Simulation summary

With r²SCAN, for the best-conducting or the mean polarisation, we obtain for FeTaGe (space group Pnma, orthorhombic) (remark: above a zero of ε1 at 0.45 eV that is too damped to count) a lowest plasmon energy for the electric field along the most conductive direction or averaged over directions of 20.64 eV.
Calculations on CoFe$_3$ (space group P4/mmm, tetragonal) with r²SCAN, for the best-conducting or the mean polarisation (remark: above a zero of ε1 at 2.07 eV that is too damped to count) yield a lowest plasmon energy for the electric field along the most conductive direction or averaged over directions of 7.05 eV.